DFT results

Calculations on a gain peak (mostly the C-O stretch of CO bonded to Ru; the higher in wavenumber of 2 such) in the infrared difference spectrum (after less before, reacting groups only, field normal to the surface, 20 cm-1 line width) of the step Ru(chd)(CO)3 → Ru(chd)(CO)2* + CO (chd = 1,3-cyclohexadiene) on (101)-oriented alpha-cristobalite SiO2 with 4.9 Q3 Si-OH surface sites per nm² (lateral cell size 1.6 nm²) with r²SCAN+rVV10 (remark: not checked against measurements; the product may have lower forms) yield a gain in integrated IR intensity per cell, taken as that of one line of matching height of 90 km/mol. Calculations on a gain peak (mostly the antisymmetric C-H stretch of CH3 bonded to C; the higher in wavenumber of 2 such) in the infrared difference spectrum (after less before, reacting groups only, field normal to the surface, 20 cm-1 line width) of the step Si-H* + Ir(acac)3 → Si-Ir(acac)2* + Hacac on (2×1)-reconstructed Si(100) surface with each dimer atom capped by a single H (lateral cell size 1.2 nm²) with r²SCAN+rVV10 (remark: not checked against measurements; the product may have lower forms) yield a gain in integrated IR intensity per cell, taken as that of one line of matching height of 2.6 km/mol. Calculations on a gain peak (mostly the rock of CH3 bonded to N; the 2nd highest in wavenumber of 3 such) in the infrared difference spectrum (after less before, reacting groups only, field normal to the surface, 20 cm-1 line width) of the step Hf(NMe2)4 → Hf(NMe2)3* + NMe2* on bare Ru(0001) (1.0 nm² cell) with r²SCAN+rVV10 (remark: not checked against measurements; the product may have lower forms) yield a gain in integrated IR intensity per cell, taken as that of one line of matching height of 1.2 km/mol. Calculations on a gain peak (mostly the antisymmetric deformation of CH3 bonded to N; the higher in wavenumber of 2 such) in the infrared difference spectrum (after less before, reacting groups only, field normal to the surface, 20 cm-1 line width) of the step S-H* + Hf(NMe2)4 → S-Hf(NMe2)3* + HNMe2 on Ge(100)-(2×1), with one SH and one H on each dimer, and every SH on the same side of the row (1.3 nm² cell) with r²SCAN+rVV10 (remark: not checked against measurements; the product may have lower forms) yield a gain in integrated IR intensity per cell, taken as that of one line of matching height of 9.4 km/mol. Calculations on a gain peak (mostly the O-H stretch of weakly hydrogen-bonded OH bonded to Ga and In) in the infrared difference spectrum (after less before, reacting groups only, field normal to the surface, 20 cm-1 line width) of the step O-H* + Si(OEt)4 → O-Si(OEt)3* + EtOH on a-InGaZnO4 with 6.9 surface OH sites per nm² (lateral cell size 1.2 nm²) with r²SCAN+rVV10 (remark: not checked against measurements; one small patch, and a learned potential made the glass; the product may have lower forms) yield a gain in integrated IR intensity per cell, taken as that of one line of matching height of 24 km/mol. With r²SCAN+rVV10, we obtain for a gain peak (mostly the antisymmetric C-H stretch of CH3 bonded to C; the higher in wavenumber of 2 such) in the infrared difference spectrum (after less before, reacting groups only, field normal to the surface, 20 cm-1 line width) of the step Ru(dmbd)(CO)3 → Ru(dmbd)(CO)2* + CO* (dmbd = 2,3-dimethylbutadiene) on adsorbate-free Al(111) (lateral cell size 1.1 nm²) (remark: not checked against measurements; the product may have lower forms) a gain in integrated IR intensity per cell, taken as that of one line of matching height of 2.0 km/mol.